Compound & Space group & Theory & G [GPa] & Young modulus [GPa] \\
\hline
GaIrV2O8 & Pnnm, orthorhombic & r²SCAN+U & 59 & 150 \\